Simulation summary

rhombohedral ordered Na₀.₅Li₀.₅Ta₀.₅Nb₀.₅O₃ in R3 was studied in GW (G0W0@PBE), where its calculated band gap equals 4.66 eV.
rhombohedral AlFeBi₂O₆ in R3 was studied in PBEsol0, where its calculated band gap equals 3.84 eV.